We ran r²SCAN on O_i at the bcc Mo Σ33 (-2 -13 5)/(-3 -3 2) asymmetric boundary (33.6°) (site no. 66 of 90 in order of increasing energy from a machine-learning potential, 0.72 solutes per nm²) (remark: not checked against measurements) and found that its solute energy relative to that at its most favourable site in bulk Mo (negative values indicate a segregation tendency) is -0.58 eV.